First-principles data

Q: What does r2SCAN meta-GGA give for a (0 0 1) slab of Mo2TcSi (P4_2/mmc)?
A: The electron work function is 4.53 eV.